First-principles data

Crystal; Space group; Method; Thermal pressure coefficient at 300 K (PBEsol) [MPa/K]
Ba2ClF3; P4/nmm; PBEsol; 3.32